RuAl(110) (clean surface), surface Ru atom (bonded to 6 Al and 4 Ru, and to C of the adsorbate; 0.1 Å above the adsorbate-free surface's top heavy atom; one of 2 alike) beside reacted Mo(CO)6 (split into C5MoO5 (on Al and Ru) and CO (on Al and Ru)), coverage 1.00 per nm² / RPBE ΔSCF on r2SCAN+rVV10 geometries (remark: its lab check passed, but had no case like this; other products may be lower) / binding energy offset of the ruthenium 3d5/2 photoemission peak from the substrate's own peak 0.03 eV